Calculated properties

chlorine-passivated Si(100)-2×1 surface with a single Cl on every dimer atom, surface Cl atom (bonded to Si, and to C of the adsorbate; 0.1 Å above the adsorbate-free surface's top heavy atom) beside intact adsorbed CH2, surface coverage 0.85 nm⁻²
functional: r²SCAN ΔSCF on r²SCAN+rVV10 geometries
remark: at best metastable, as a reacted form is lower
E_B(Cl 2p3/2) (adsorbate-free surface E_vac = 0, calibrated to one experimental line): 206.20 eV

beta-Si₃N₄ (0001) (clean surface), Cl atom (bonded to Si; Cl-Si 2.20 Å) of intact adsorbed Si2Cl6, surface coverage 0.67 nm⁻²
functional: PBEsol ΔSCF on r²SCAN+rVV10 geometries
remark: its lab check passed, but had no case like this; the surface is metastable, as it has a lower form; partly dissociated, with a bond stretched by over 18%; at best metastable, as a reacted form is lower
E_B(Cl 2p3/2) (adsorbate-free surface E_vac = 0, calibrated to one experimental line): 203.71 eV

clean (0001) face of Al₂O₃ in the alpha phase, Cl atom (in Cl5W; bonded to W; one of 3 alike) of reacted WCl6 (split into Cl5OW (with O from the slab, on Al) and Cl (on Al)), surface coverage 0.73 nm⁻²
functional: PBEsol ΔSCF on r²SCAN+rVV10 geometries
remark: its lab check passed, but had no case like this; other products may be lower; less sure, as electrons probably drifted into a level that the hole pulls down
E_B(Cl 2p3/2) (adsorbate-free surface E_vac = 0, calibrated to one experimental line): 204.60 eV

hydroxylated monoclinic HfO2(-111), with 2.3 terminal OH and 2.3 bridging OH per nm², Cl atom (bonded to W, and to Hf of the surface; one of 3 alike) of intact adsorbed WCl6, coverage 0.76 per nm²
functional: r²SCAN ΔSCF on r²SCAN+rVV10 geometries
remark: its lab check passed, but had no case like this; at best metastable, as a reacted form is lower; a bond of the surface opens
E_B(Cl 2p3/2) (adsorbate-free surface E_vac = 0, calibrated to one experimental line): 203.92 eV

hydroxylated monoclinic ZrO₂ (001) facet with 7.5 μ-OH groups per nm², Cl atom (in Cl2HHfO; bonded to Hf; accepting an H bond from O; one of 2 alike) of the adsorbed product of the step O-HfCl3* + H2O → O-HfCl2(OH)* + HCl (earlier: HfCl4 binds at O-H and loses Cl as HCl), surface coverage 0.93 nm⁻²
functional: HSE06 ΔSCF on r²SCAN+rVV10 geometries
remark: its lab check passed, but had no case like this; the product may have lower forms
E_B(Cl 2p3/2) (adsorbate-free surface E_vac = 0, calibrated to one experimental line): 203.29 eV